## Mg2TaN3 in C2/m
r²SCAN results
density: 7.23 g/cm³
E_compound − E_competing phases: -205 meV atom⁻¹
energy of cohesion: 5.61 eV per atom